Computed values

At the ωB97M-V/SMD//B3LYP-D4 level, the intermediate in the aqueous cleavage of the Si-H bond of Si(OSiH3)3-H (a cluster model of silicon's native oxide) by HF2⁻ with NH4⁺ (3 further explicit waters, etchant at 1 mol/L, its parts already together, associative path; at this point: adduct) shows a Si-H Wiberg bond order (bond to the leaving group) of 0.82, an intrinsic atomic orbital charge on the central Si of 1.63 e, an intrinsic atomic orbital charge on the leaving H of -0.23 e and a Si-F Wiberg bond order (new bond) of 0.37.
At the ωB97M-V/SMD//B3LYP-D4 level, the second transition state in the aqueous cleavage of the Si-H bond of SiH3-H by HF2⁻ (3 further explicit waters, etchant at 1 mol/L, associative path; at this point: Si-H breaks and H transfer) shows a Si-H Wiberg bond order (bond to the leaving group) of 0.39, an intrinsic atomic orbital charge on the central Si of 0.89 e and an intrinsic atomic orbital charge on the leaving H of -0.26 e.
At the ωB97M-V/SMD//B3LYP-D4 level, the intermediate in the aqueous oxidation of the Si-H bond of Si(OSiH3)3-H (a cluster model of silicon's native oxide) by H2O2 (3 further explicit waters, etchant at 1 mol/L, multistep oxidation; at this point: adduct) shows a Si-H Wiberg bond order (bond to the leaving group) of 0.79, an intrinsic atomic orbital charge on the central Si of 1.60 e and an intrinsic atomic orbital charge on the leaving H of -0.23 e.
At the ωB97M-V/SMD//B3LYP-D4 level, the intermediate in the aqueous cleavage of the Si-H bond of SiH2(GeH3)-H (a cluster model of SiGe) by HF (3 further explicit waters, etchant at 1 mol/L, associative path; at this point: adduct) shows a Si-H Wiberg bond order (bond to the leaving group) of 0.89, an intrinsic atomic orbital charge on the central Si of 0.71 e, an intrinsic atomic orbital charge on the leaving H of -0.20 e and a Si-F Wiberg bond order (new bond) of 0.31.
At the ωB97M-V/SMD//B3LYP-D4 level, the first transition state in the aqueous oxidation of the Si-H bond of Si(OSiH3)2(SiH3)-H (a cluster model of silicon's native oxide) by H2O2 (3 further explicit waters, etchant at 1 mol/L, multistep oxidation; at this point: Si-O forms and H transfer) shows a Si-H Wiberg bond order (bond to the leaving group) of 0.85, an intrinsic atomic orbital charge on the central Si of 1.18 e, an intrinsic atomic orbital charge on the leaving H of -0.20 e and a Si-O Wiberg bond order (forming bond) of 0.38.
At the ωB97M-V/SMD//B3LYP-D4 level, the second transition state in the aqueous oxidation of the Si-H bond of Si(OH)-H on an edge of a ten-atom cage cut from silicon and capped with H, as on a (100) face (a cluster model of silicon) by HO2⁻ (3 further explicit waters, etchant at 1 mol/L, multistep oxidation; at this point: H-O forms, Si-H breaks, O-O breaks and H transfer) (remark: probably too high, as this functional overestimates saddles with a long O-O bond) shows a Si-H Wiberg bond order (bond to the leaving group) of 0.53, an intrinsic atomic orbital charge on the central Si of 0.93 e and an intrinsic atomic orbital charge on the leaving H of -0.16 e.
According to ωB97M-V/SMD//B3LYP-D4, the second intermediate in the aqueous cleavage of the Si-H bond of Si(OSiH3)3-H (a cluster model of silicon's native oxide) by NH2O⁻ (3 further explicit waters, etchant at 1 mol/L, associative path; at this point: adduct) has a Si-H Wiberg bond order (bond to the leaving group) of 0.70, an intrinsic atomic orbital charge on the central Si of 1.56 e and an intrinsic atomic orbital charge on the leaving H of -0.32 e.
At the ωB97M-V/SMD//B3LYP-D4 level, the second transition state in the aqueous cleavage of the Si-H bond of SiF3-H by water (3 further explicit waters, in pure water, associative path; at this point: H transfer) shows a Si-H Wiberg bond order (bond to the leaving group) of 0.83, an intrinsic atomic orbital charge on the central Si of 1.78 e and an intrinsic atomic orbital charge on the leaving H of -0.25 e.
According to ωB97M-V/SMD//B3LYP-D4, the first transition state in the aqueous cleavage of the Si-H bond of SiH(SiH3)2-H (a cluster model of silicon) by HF with acetic acid (3 further explicit waters, etchant at 1 mol/L, its parts already together, associative path; at this point: Si-F forms and 3 H transfers) has a Si-H Wiberg bond order (bond to the leaving group) of 0.73, an intrinsic atomic orbital charge on the central Si of 0.41 e, an intrinsic atomic orbital charge on the leaving H of -0.28 e and a Si-F Wiberg bond order (forming bond) of 0.25.
According to ωB97M-V/SMD//B3LYP-D4, the first transition state in the aqueous cleavage of the Si-H bond of Si(OSiH3)2(SiH3)-H (a cluster model of silicon's native oxide) by HF (3 further explicit waters, etchant at 1 mol/L, associative path; at this point: Si-F forms and 2 H transfers) has a Si-H Wiberg bond order (bond to the leaving group) of 0.87, an intrinsic atomic orbital charge on the central Si of 1.22 e, an intrinsic atomic orbital charge on the leaving H of -0.20 e and a Si-F Wiberg bond order (forming bond) of 0.30.
According to ωB97M-V/SMD//B3LYP-D4, the second transition state in the aqueous oxidation of the Si-H bond of Si(SiH3)2(OH)-H (a cluster model of silicon) by H2O2 (3 further explicit waters, etchant at 1 mol/L, multistep oxidation; at this point: H-O forms, Si-H breaks, O-O breaks and 2 H transfers) (remark: probably too high, as this functional overestimates saddles with a long O-O bond) has a Si-H Wiberg bond order (bond to the leaving group) of 0.54, an intrinsic atomic orbital charge on the central Si of 0.81 e and an intrinsic atomic orbital charge on the leaving H of -0.13 e.
According to ωB97M-V/SMD//B3LYP-D4, the intermediate in the aqueous oxidation of the Si-H bond of Si(SiH3)(CH3)(OH)-H (a cluster model of silicon with carbon) by peracetic acid (3 further explicit waters, etchant at 1 mol/L, multistep oxidation; at this point: adduct) has a Si-H Wiberg bond order (bond to the leaving group) of 0.86, an intrinsic atomic orbital charge on the central Si of 1.04 e and an intrinsic atomic orbital charge on the leaving H of -0.19 e.